DFT results

| Formula | Symmetry | System | Method | Remark | Result |
|---|---|---|---|---|---|
| HCN adsorbate on Ni(111) | - | - | rev-vdW-DF2 | this method missed its lab check on binding energies | harmonic Gibbs free energy of adsorption at 10 Pa and 200 °C -0.47 eV; harmonic Gibbs free energy of adsorption at 10 Pa and 300 °C -0.22 eV; harmonic Gibbs free energy of adsorption at 10 Pa and 400 °C 0.03 eV |
| beta-Si3N4 | P63/m | C on Si's site next to P on Si's site, charge -3, C1 symmetry, local vibrational mode: the 2nd highest of 5 found about its light atoms, in a phonon gap | HSE06 at r2SCAN's lattice | its lab check passed, but had no case like this; the defect has a further local mode, which wasn't calculated; further local modes may be missing | harmonic frequency 821 cm-1 |
| zinc-blende SiGe | F-43m | vacancy of Ge next to interstitial F, an ordered alloy, charge -2, spin 1/2, about Cs symmetry, nucleus: Ge with 3 Si at 2.39 to 2.45 Å, with the most spin, mean of 2 alike | PBEsol on HSE06 geometries | the isotropic part lacks core polarization | a_iso(⁷³Ge) -152 MHz; b(⁷³Ge) (hyperfine tensor with A∥ = a + 2b) -6.15 MHz |
| pristine tungsten (110) substrate | - | Si atom (in C6H17N3Si; bonded to 3 N, and to 2 W of the surface) of reacted SiH(NMe2)3 (split into C6H18N3Si (on W) and H (on W)), coverage 0.88 per nm² | r2SCAN ΔSCF on r2SCAN+rVV10 geometries | its lab check passed, but had no case like this; other products may be lower | EB(Si 2p3/2) (EF = 0, calibrated to one experimental line) 101.19 eV |
| vitreous HfSiO4 | - | one H2O molecule, at one cell's lowest site, centred 2.52 Å from the nearest atom of the undisturbed glass, closest contact H to O 2.16 Å, at rest | r2SCAN+rVV10 | a learned potential made the glass; for the intact gas, which may also react with the glass | 7th highest harmonic frequency of the guest (host atoms fixed) 290 cm-1; 8th highest harmonic frequency of the guest (host atoms fixed) 180 cm-1; 9th highest harmonic frequency of the guest (host atoms fixed) 70 cm-1 |
| titanium nitride | No. 225 | Li_Ti | PBEsol on r2SCAN geometries | not checked against measurements | Li impurity formation energy, referenced to bulk Li and bulk Ti 1.60 eV |
| P_Te point defect in suspended monolayer 2H-MoTe2 | - | - | r2SCAN+rVV10 | such values missed their lab check | (1+/0) defect level above the top of the valence band -0.10 eV; (1+/0) defect level below the bottom of the conduction band 1.27 eV; defect level ε(+1/0) with respect to the vacuum level -5.18 eV; (0/1−) defect level above the top of the valence band 0.54 eV; (0/1−) defect level below the bottom of the conduction band 0.64 eV; defect level ε(0/-1) with respect to the vacuum level -4.54 eV |
| clean (0001) surface of ruthenium | - | reaction MoO2Cl2 → MoOCl2* + O* at a full inhibitor layer of butanethiol (bound by BuSH → C4H9S* + ½ H2; 5.7 per nm²), less one molecule per cell,, 1.57 nm² cell, gas at 10 Pa | transition-state theory on optB88-vdW//r2SCAN+rVV10 | not checked against measurements; from a constrained structure, not a true saddle; the adsorbed precursor is ionized, so this holds only at about one per cell; the inhibitors move aside, over an unknown barrier; the top may be a constrained point on the way into the layer; with estimated vibrations | log10 of the first-order rate constant for reaction of the adsorbed species, in s⁻¹, at 400 °C 7.9 |
| amorphous multicomponent oxide with In, Ga and Zn cations in a mole ratio of 3:1:1 | - | O atom (bonded to 3 In; 2.85 Å from the defect) at an O vacancy (charge +2; the missing O was bonded to 2 In, 1 Ga and 1 Zn; nearest metals Zn at 2.1 Å, In at 2.5 Å, In at 2.5 Å, Ga at 2.7 Å and In at 3.5 Å) | DFT-r2SCAN | such values missed their lab check; a learned potential made the glass; includes a lasting rearrangement of the glass | electric quadrupole coupling constant C_Q of the O-17 nucleus 6.09 MHz; electric-field-gradient (EFG) asymmetry η 0.31 |
| nonpolar orthorhombic Pbcn HfO2 co-doped with 12.5 cat.% Gd and 6.25 cat.% Ti and charge-compensated by vacancies on 3.12% of the oxygen sites | - | stress-free, one quasi-random Hf26Gd4Ti2O62 cell | DFT-PBEsol | not checked against measurements | shortest cell edge in the pseudocubic setting 5.018 Å; intermediate pseudocubic lattice constant 5.211 Å; longest pseudocubic lattice constant 5.661 Å |
| Si(001)-(2×1) surface terminated with hydrogen except at the reaction site | - | band of the symmetric Si-H stretch of SiH3 bonded to Si (one mode per cell) at the reacting site after the step Si2H6(g) → SiH3* + SiH3* (at neighbouring atoms of two dimers in one row (bare Si and bare Ge)), 2.4 nm² cell | rev-vdW-DF2 | the product may have lower forms | harmonic vibrational frequency 2119 cm-1 |
| wurtzite AlN with In on 8.33% of the cation sites | - | stress-free, one quasi-random Al44In4N48 cell, single domain | DFT-PBEsol | not checked against measurements | elastic constant C11 358 GPa; elastic constant C12 133 GPa; elastic constant C13 105 GPa; elastic constant C33 345 GPa; elastic constant C44 103 GPa |
| a-SiO2 slab with 4.1 surface OH per nm² | - | inhibitor layer of 1,3-dimethylimidazol-2-ylidene (bound by IMe + H* → C5H9N2*), 1.45 nm² cell | rev-vdW-DF2//r2SCAN+rVV10 | r2SCAN+rVV10 missed its lab check on layers' densities and losses; one more molecule would fit; one patch of a glass that a learned potential made; the slab has a lower form | saturation density of molecules, until sites are exhausted or further molecules bind over 0.6 eV more weakly than the first 0.7 molecules per nm² |
| carbon-doped oxide (SiCOH) with one CH3 for every three Si (amorphous Si30C10O55H30 model) | - | reaction Si-CH3 + H2O → Si-OH + CH4 of one molecule with one Si-CH3 bond, at one 1.83 Å bond picked for a low transition state, with the attacked Si bonded to 3 O and 1 C, and the leaving C to 3 H and 1 Si at angles of 110°, 111° and 112° to the bond | r2SCAN+rVV10 | this method missed its lab check on reaction energies; the glass is a bond-switching model | Gibbs free energy of reaction at 25 °C with the byproduct released to the gas phase and each gas at 1 bar -1.25 eV; Gibbs free energy of reaction at 400 °C with the byproduct released to the gas phase and each gas at 1 bar -1.19 eV; Gibbs free energy of reaction at 900 °C with the byproduct released to the gas phase and each gas at 1 bar -1.10 eV |
| InGaZnO4 (amorphous, low density, 5.24 g/cm³) | - | O atom (bonded to 2 In and 1 Zn; 3.16 Å from the defect) at an O vacancy (charge +2; the missing O was bonded to 1 In and 2 Ga; nearest metals Ga at 1.9 Å, Ga at 2.2 Å, In at 2.7 Å, Ga at 3.2 Å and Zn at 3.5 Å) | LAK on r2SCAN geometries | such values missed their lab check; a learned potential made the glass | electric quadrupole coupling constant C_Q of the O-17 nucleus 5.13 MHz |
| wurtzite-type Al0.67Sc0.33N with zinc substituted on 8.33% and silicon on 8.33% of the cation sites | - | stress-free, one quasi-random Al24Sc16Si4Zn4N48 cell | r2SCAN+rVV10 | this method missed its lab check | kt^2 19.9 % |
| fluorite-type lutetium dihydride | - | r2SCAN structure | DFT-PBEsol | - | ρ₀λ product (constant mean free path approximation) 13.9 ×10⁻¹⁶ Ω m² |
| extra La atom in OSG (SiCOH) in which one quarter of the bridges are CH2 | - | charge +1, mean over cells | HSE06 on r2SCAN geometries | not checked against measurements; the glass is a bond-switching model; a lower path may be missing; a saddle is unconfirmed | barrier for 10 Å migration out of its deepest site 2.77 eV |
| amorphous multicomponent oxide with In, Ga and Zn cations in a mole ratio of 3:1:2 | - | O atom (bonded to 3 In and 1 Ga; 3.26 Å from the defect) at interstitial H (charge -1; as a hydroxyl; nearest metals In at 2.6 Å, In at 2.7 Å, In at 3.0 Å, In at 3.0 Å and In at 3.1 Å) | DFT-r2SCAN | such values missed their lab check; a learned potential made the glass; the structure isn't a minimum in HSE06; it may ionize in a larger cell; metals trap two of the electrons, and in HSE06 such forms are almost never as stable as charge +1; includes a lasting rearrangement of the glass | electric quadrupole coupling constant C_Q of the O-17 nucleus 3.35 MHz; electric-field-gradient (EFG) asymmetry η 0.36 |
| CH3CH2CH2(ads) → CH3CH2CH(ads) + H(ads) on Si-terminated tetragonal MoSi2(112) | - | - | r2SCAN+rVV10//rev-vdW-DF2 | not checked against measurements | reaction energy for separately adsorbed reactants and products 0.37 eV |
| the reaction Mo(CO)2(NO)* → Mo(CO)2* + NO* on Mo(110) | - | - | harmonic transition-state theory on r2SCAN+rVV10//rev-vdW-DF2 | the same calculation in rev-vdW-DF2 missed its lab check on barriers; the barrier may be far too high, as the path may not begin at the reactant's lowest pose; no saddle, as the path falls straight to the products | lg(k_fwd/s⁻¹) at 200 °C 7.2; lg(k_fwd/s⁻¹) at 300 °C 8.1; lg(k_fwd/s⁻¹) at 400 °C 8.7; log₁₀(k_−1/s⁻¹), reverse step, per site with θ = 1 for each reacting adsorbate, T = 300 °C 8.4 |
| wurtzite GaN with B on 8.33% of the cation sites | - | stress-free, one quasi-random Ga44B4N48 cell | DFT-r2SCAN | not checked against measurements | unit-cell edge length a 3.132 Å; lattice constant c 5.103 Å |
| pristine copper (111) substrate | - | Cl atom (in Cl3MoO; bonded to Mo) of reacted MoOCl4 (split into Cl3MoO (on Cu) and Cl (on Cu)), coverage 1.14 per nm² | r2SCAN ΔSCF on r2SCAN+rVV10 geometries | not checked against measurements; other products may be lower | initial-state contribution to the Cl 2p3/2 core-level shift relative to Cl bonded to Mo in gas-phase MoOCl4, with the work function of the adsorbate-free surface added -1.34 eV |
| La3B2N4 | No. 71 | r2SCAN structure, axes a < b < c | DFT-HSE06 | - | (ρ₀λ)_a, constant mean free path 32.0 ×10⁻¹⁶ Ω m²; product of bulk resistivity and electron mean free path for current along b, with constant mean free path 45.0 ×10⁻¹⁶ Ω m²; resistivity–mean free path product for transport along c, constant-λ approximation 82.1 ×10⁻¹⁶ Ω m²; ρ×λ figure of merit (constant mean free path, from the isotropic average of the conductivity tensor) 45.7 ×10⁻¹⁶ Ω m² |